* Ti(CH3CH(CH3)OH)(CH3CH(CH3)O)3(NH) adsorbed on N/Ti-terminated TiN(100): r2SCAN+rVV10//rev-vdW-DF2 (remark: the same calculation in rev-vdW-DF2 missed its lab check) formation energy with Ti(s), CH4(g), H2O(g), NH3(g) and H2(g) as reference species 1.05 eV